Task: estimate the r2SCAN with HSE06 band edges result for Cl(O) in ordered Sn0.5Ge0.5O2 (I41md, no. 109) (8b site (0, 0.19, 0.73)).
Answer: charge-state transition level (+1/0) referenced to the VBM 3.04 eV and charge-state transition level (+1/0) under the CBM 0.01 eV